Calculated properties

hexagonal BN, boron–vacancy complex (B_{N}–V_{N}), at the measured lattice, charge 0, spin 1/2, about Cs symmetry, nucleus: B with 2 N at 1.43 to 1.44 Å and 1 B at 1.58 Å, 1.58 Å from the atom with the most spin / PBEsol on HSE06 geometries / isotropic hyperfine parameter a for ¹¹B: -12.9 MHz / dipolar hyperfine coupling T of ¹¹B (A∥ = a_iso + 2T): 2.31 MHz / nuclear quadrupole coupling constant of ¹¹B: 4.44 MHz / net unpaired spin inside the atomic Voronoi polyhedron: 0.049 electrons